Simulation summary

* corundum (Al2O3), native Al interstitial (Al_i), charge 0, spin 1/2, about C3 symmetry, nucleus: O with 3 Al at 1.75 to 1.80 Å, 2.94 Å from the atom with the most spin, mean of 3 alike: r2SCAN on HSE06 geometries (remark: the state is in doubt; the sign means little, as η is near 1) quadrupolar coupling constant χ of oxygen-17 -3.30 MHz
* baddeleyite-type HfO2, defect pair of a vacancy on the O sublattice and a Ti-for-Hf substitution (VO–TiHf), charge -1, spin 1/2, on the O site with 3 Hf at a mean 2.08 Å, about C1 symmetry, nucleus: O with 2 Hf at 2.02 to 2.09 Å and 1 Ti at 2.04 Å, 2.04 Å from the atom with the most spin: r2SCAN on HSE06 geometries (remark: the sign means little, as η is near 1) quadrupolar coupling constant χ of oxygen-17 0.62 MHz
* quartz (O2Si) [P3221], Fe interstitial defect (Fe_i), charge +2, spin 2, about C1 symmetry, nucleus: O with 2 Si at 1.64 to 1.66 Å, 2.46 Å from the atom with the most spin: r2SCAN on HSE06 geometries quadrupolar coupling constant χ of oxygen-17 -4.63 MHz, atomic spin population (Voronoi partitioning) 0.030 electrons
* InGaZnO4 [P2/m], Sn on In's site next to a vacancy of Zn, Ga and Zn ordered in rows, charge 0, spin 1/2, on the In site with 6 O at a mean 2.19 Å, about C1 symmetry, nucleus: O with 2 Ga at 1.87 to 2.17 Å and 2 Zn at 2.00 to 2.02 Å, 2.53 Å from the atom with the most spin: r2SCAN on HSE06 geometries (remark: this charge is never the stable one) quadrupolar coupling constant χ of oxygen-17 -2.71 MHz, atomic spin population (Voronoi partitioning) 0.094 electrons
* monoclinic ZrO2 [P21/c], interstitial H next to interstitial H, charge +1, spin 1/2, about C1 symmetry, nucleus: O with 4 Zr at 2.14 to 2.29 Å, 2.14 Å from the atom with the most spin: r2SCAN on HSE06 geometries (remark: this charge is never the stable one) quadrupolar coupling constant χ of oxygen-17 -0.41 MHz, atomic spin population (Voronoi partitioning) 0.066 electrons